DFT results

| compound | space group | case | functional | remark | result |
|---|---|---|---|---|---|
| diamond cubic Si | Fd-3m | Sc on Si's site, net spin 0 μB at charge +1 and 1 μB at charge 0, in a metastable form at charge 0 | hybrid DFT (HSE06) | it has rearranged away from the named sites | (+/0) defect level above the top of the valence band 0.41 eV; donor ionization energy (+/0) 0.73 eV |
| monoclinic HfO2 | P21/c | Sn on Hf's site, in its lowest form at each charge | DD-r2SCAN | not checked against measurements | (+/0) defect level above the top of the valence band 0.64 eV; d(E_T − E_V)/dp, +1/0 level -3 meV/GPa; d(E_C − E_T)/dp, +1/0 level 11 meV/GPa |
| beta-Si3N4 | - | complex of a vacancy on the nitrogen sublattice and phosphorus substituting for silicon, in its lowest form at each charge | DD-r2SCAN | not checked against measurements | (2+/0) defect level above the top of the valence band 2.31 eV; d(E_T − E_V)/dp, +2/0 level -6 meV/GPa; d(E_C − E_T)/dp, +2/0 level 20 meV/GPa |
| zincblende SiGe | - | fluorine interstitial, an ordered alloy, net spin 0 μB at charge +1 and 1 μB at charge 0 | DD-r2SCAN | the same atoms are lower as another defect; one charge is never the lowest (negative U) | (+/0) defect level above the top of the valence band 0.78 eV; donor ionization energy (+/0) 0.32 eV |
| Li adatom on free-standing monolayer 2H-WSe2 | - | - | r2SCAN+rVV10 | depends on the cell's size; a carrier spreads over the cell; the carrier is lower when delocalised; such values missed their lab check | acceptor ionization energy (0/−) 2.06 eV; (0/−) defect level below the bottom of the conduction band -0.36 eV; (0/-1) transition level referenced to vacuum -3.29 eV |
| rutile GeO2 | P42/mnm | tungsten substituting for germanium, in its lowest form at each charge | hybrid DFT (HSE06) | not checked against measurements | (+/0) defect level above the top of the valence band 3.38 eV; d(E_T − E_V)/dp, +1/0 level 8 meV/GPa; d(E_C − E_T)/dp, +1/0 level 44 meV/GPa |
| S-site As in free-standing 1T-ZrS2 single layer | - | - | rev-vdW-DF2 | such values missed their lab check | (2+/+) defect level above the top of the valence band 0.13 eV; (2+/+) defect level below the bottom of the conduction band 1.00 eV; (+2/+1) transition level referenced to vacuum -6.46 eV; (+/−) defect level above the top of the valence band 0.44 eV; (+/−) defect level below the bottom of the conduction band 0.69 eV; (+1/-1) transition level referenced to vacuum -6.15 eV |
| interstitial Pb in amorphous SiO2 | - | mean over cells' lowest sites | r2SCAN+rVV10 on r2SCAN geometries | not checked against measurements; a learned potential made the glass | (2+/+) defect level above the top of the valence band 2.62 eV; (+/0) defect level above the top of the valence band 4.03 eV |
| GaAl7N8 | Cm | Zr on Al's site, an ordered alloy, on the 4b site with 4 N neighbours at a mean 1.89 Å | hybrid DFT (HSE06) | less sure for a partly filled d or f shell; a lower state may be missing; the host's gap may be too narrow; this method missed its lab check | (+/0) defect level above the top of the valence band 4.52 eV; donor ionization energy (+/0) 0.71 eV |
| 4H-SiC | - | selenium substituting for carbon, in its lowest form at each charge | DFT (r2SCAN) | not checked against measurements | (+/0) defect level above the top of the valence band 2.27 eV; d(E_T − E_V)/dp, +1/0 level 5 meV/GPa; d(E_C − E_T)/dp, +1/0 level -2 meV/GPa |
| zinc-blende CdS | F-43m | P on Cd's site | hybrid DFT (HSE06) | - | (3+/+) defect level above the top of the valence band 0.96 eV; (3+/+) defect level below the bottom of the conduction band 1.15 eV |
| B4C | Cm | arsenic interstitial | DD-RSH-CAM | a lower state may be missing; the guest may have taken a host atom's site; this method missed its lab check | (3+/+) defect level above the top of the valence band 0.35 eV; (3+/+) defect level below the bottom of the conduction band 3.67 eV; (+/−) defect level above the top of the valence band 1.90 eV; (+/−) defect level below the bottom of the conduction band 2.12 eV |
| AlN | - | antimony substituting for aluminum | hybrid DFT (HSE06) | a charge may not be stable; the host's gap may be too narrow | acceptor ionization energy (0/−) 4.76 eV; (0/−) defect level below the bottom of the conduction band 0.84 eV; (−/2−) defect level above the top of the valence band 4.80 eV; (−/2−) defect level below the bottom of the conduction band 0.79 eV |
| Se-site As in free-standing 1T-PtSe2 single layer | - | - | rev-vdW-DF2 | such values missed their lab check | (+/0) defect level above the top of the valence band -0.11 eV; donor ionization energy (+/0) 1.41 eV; (+1/0) transition level referenced to vacuum -5.97 eV; acceptor ionization energy (0/−) 0.73 eV; (0/−) defect level below the bottom of the conduction band 0.57 eV; (0/-1) transition level referenced to vacuum -5.13 eV |
| Nb substituting for W in free-standing monolayer WSi2N4 | - | - | dielectric-dependent range-separated hybrid r2SCAN | such values missed their lab check | acceptor ionization energy (0/−) 0.89 eV; (0/−) defect level below the bottom of the conduction band 2.37 eV; (0/-1) transition level referenced to vacuum -4.90 eV |
| H atom at an interstitial site inside a suspended 2H-MoS2 monolayer | - | - | dielectric-dependent range-separated hybrid r2SCAN | depends on the cell's size; the same atoms are lower as another defect; such values missed their lab check | acceptor ionization energy (0/−) 2.64 eV; (0/−) defect level below the bottom of the conduction band 0.11 eV; (0/-1) transition level referenced to vacuum -4.02 eV |
| free-standing hexagonal BN monolayer with one N atom replaced by Bi | - | - | rev-vdW-DF2 | such values missed their lab check | (+/0) defect level above the top of the valence band -0.24 eV; (+1/0) transition level referenced to vacuum -6.21 eV; acceptor ionization energy (0/−) 4.42 eV; (0/-1) transition level referenced to vacuum -1.55 eV |
| ZrHfO4 | Cmmm | boron substituting for oxygen, on the 4j site with 2 Hf + 1 Zr neighbours at a mean 2.10 Å | DD-RSH-CAM | a charge may not be stable | (4+/3+) defect level above the top of the valence band 4.04 eV; (4+/3+) defect level below the bottom of the conduction band 2.41 eV |
| MgO | - | indium substituting for magnesium | DD-RSH-CAM | a lower state may be missing; the host's gap may be too wide; this method missed its lab check | (+/−) defect level above the top of the valence band 7.39 eV; (+/−) defect level below the bottom of the conduction band 1.14 eV |
| alpha-Al2O3 | - | silicon substituting for oxygen | r2SCAN with HSE06 band edges | an unsure finite-size correction; the host's gap may be too narrow | (6+/4+) defect level above the top of the valence band 1.61 eV; (6+/4+) defect level below the bottom of the conduction band 6.50 eV; (4+/3+) defect level above the top of the valence band 4.37 eV; (4+/3+) defect level below the bottom of the conduction band 3.74 eV; (3+/+) defect level above the top of the valence band 4.82 eV; (3+/+) defect level below the bottom of the conduction band 3.29 eV |
| Hf-site Cu in free-standing 1T-HfS2 single layer | - | - | hybrid DFT (HSE06) | such values missed their lab check | (+/0) defect level above the top of the valence band 0.26 eV; donor ionization energy (+/0) 1.92 eV; (+1/0) transition level referenced to vacuum -6.80 eV; acceptor ionization energy (0/−) 0.97 eV; (0/−) defect level below the bottom of the conduction band 1.21 eV; (0/-1) transition level referenced to vacuum -6.08 eV |
| O interstitial in amorphous In-Ga-Zn-O (In:Ga:Zn = 1:3:6) | - | at a site where it rests at charge 0 as a peroxide ion, with O bonded to Ga at 1.93 Å, Ga at 1.95 Å, and O bonded to Zn at 1.97 Å, Zn at 2.05 Å | hybrid DFT (HSE06) | a learned potential made the glass; not checked against measurements, and a related check on crystals missed; one site in one model | (0/2−) defect level above the top of the valence band 1.66 eV |
| substitutional N at the O site in a-InGaZnO with In:Ga:Zn = 1:4:1 | - | at an O site originally bonded to Ga at 1.81 Å, Ga at 1.93 Å, Ga at 1.94 Å | DFT (r2SCAN) | a learned potential made the glass; not checked against measurements, and a related check on crystals missed; one site in one model; includes a lasting rearrangement of the glass | (+/−) defect level above the top of the valence band 0.92 eV |
| alpha-Ga2O3 | R-3c | manganese substituting for gallium | r2SCAN with HSE06 band edges | not converged with the cell's size; less sure for a partly filled d or f shell; a charge may not be stable; the carriers may be the host's own; the host's gap may be too narrow; this method missed its lab check | (3+/2+) defect level above the top of the valence band 0.12 eV; (3+/2+) defect level below the bottom of the conduction band 4.52 eV |